Simulation summary

| Compound | Space group | Theory | Remark | net magnetic moment μ [μB/atom] |
|---|---|---|---|---|
| Bi4SnMg2 | No. 160 | r²SCAN | - | 0.00 |
| SrLiO | No. 129 | r²SCAN | - | 0.00 |
| AlGa3TeSe3 | No. 156 | r2SCAN+D4 | - | 0.00 |
| Bi5LaO9 | No. 8 | r2SCAN+rVV10 | - | 0.00 |
| W5Te2Se2S6 | No. 174 | HSE06+D3 | - | 0.00 |
| Cr2VGe | No. 225 | r²SCAN | - | 0.75 |
| Sb4TeSe5 | No. 11 | r2SCAN+rVV10 | - | 0.00 |
| Li3O2 | No. 194 | r²SCAN | - | 0.00 |
| CaNaKSiS4 | No. 18 | HSE | - | 0.00 |
| BeSc2Se4 | Pnma | r²SCAN | - | 0.00 |
| Hf | No. 229 | r²SCAN | - | 0.00 |
| Al2LiF7 | No. 15 | r²SCAN | - | 0.00 |
| MoO3 | No. 40 | r2SCAN+rVV10 | - | 0.00 |
| Zn2YPr2Ca | No. 123 | r²SCAN | 4f moments left out | 0.00 |
| ReC | No. 221 | r²SCAN | - | 0.00 |
| BeNi4Si | No. 99 | r²SCAN | the magnetic order is undecided | 0.05 |
| Ti4GaN2 | Cmcm | r²SCAN | - | 0.00 |
| FeMnSi2 | No. 4 | r²SCAN | - | 0.78 |
| AlGaN2 | No. 26 | r²SCAN | - | 0.00 |
| half-Heusler BiPdSc | - | r²SCAN | - | 0.00 |
| Rb2O2 | No. 71 | r²SCAN | - | 0.00 |
| Zn2Ni4CoSi8 | No. 12 | r²SCAN | - | 0.00 |
| CuGe2P3 | Imm2 | r²SCAN | - | 0.00 |
| SnMg6Ca3GeSi3 | No. 99 | r²SCAN | - | 0.00 |